DFT results

compound & system & functional & remark & (+2/0) charge transition level above the VBM of amorphous In₂O₃ [eV] \\
\hline
Mg on In's site with added H near the interface of amorphous HfO2 on amorphous In2O3 & 3.0 Å into the amorphous In2O3 from interface 1 & HISS & one site in one model; its depth differs with its charge; the same calculation in HSE06 missed its lab check & 1.92 \\